4H-SiC, Fe substituting for Si (FeSi), 4H polytype, charge +1, spin 3/2, on the hexagonal site of Si, about C3v symmetry, nucleus: C with 3 Si at 1.87 to 1.88 Å and 1 Fe at 1.94 Å, 1.94 Å from the atom with the most spin / PBEsol on HSE06 geometries (remark: the ground state is unsure; not a gapped ground state in this method) / A_iso(¹³C) 9.42 MHz / ¹³C anisotropic hyperfine parameter b (A∥ = a + 2b) 4.78 MHz / Voronoi spin population of the atom 0.188 electrons
C in Fd-3m, vacancy of C next to interstitial H, charge 0, spin 3/2, about C3v symmetry, nucleus: C with 4 C at 1.49 to 1.55 Å, 1.49 Å from the atom with the most spin, mean of 3 alike / HSE06 (remark: a state with opposed spins is lower; not HSE06's ground state) / A_iso(¹³C) -7.40 MHz / ¹³C anisotropic hyperfine parameter b (A∥ = a + 2b) 1.00 MHz / Voronoi spin population of the atom 0.005 electrons / s-projected spin magnetization within the atom's PAW sphere -0.003 electrons / site-projected net spin of p character (PAW sphere) -0.008 electrons